{"compound": "Nb2Se3SBr4", "space_group": "Cm", "method": "PBE+D3(BJ)", "average nearest-neighbor distance for selenium atoms [Å]": 2.255, "average nearest-neighbor distance for sulfur atoms [Å]": 2.170}
{"compound": "TiSrO3", "space_group": "R3m", "system": "Bi on the Ti site, 1 in 7", "method": "HSE", "theoretical widest DOS gap near the Fermi level EF [eV]": 1.590, "theoretical HOMO-LUMO gap [eV]": 1.108, "total magnetic moment per cell [μB]": 1, "maximum spin magnetic moment on a single atom [μB]": 0.136, "experimental value": "undoped TiSrO3 (cubic perovskite, Pm-3m): band gap = 3.1 eV"}
{"compound": "Zn3MgHg2Cd2Se8", "space_group": "Cm", "method": "PET-MAD-S 1.6 (machine-learned potential)", "atomic volume [Å³ per atom]": 26.3}
{"compound": "CoNi2Al3", "space_group": "P-3m1", "method": "MACE-MPA-0 (machine-learned potential)", "formation enthalpy [eV/atom]": -0.63}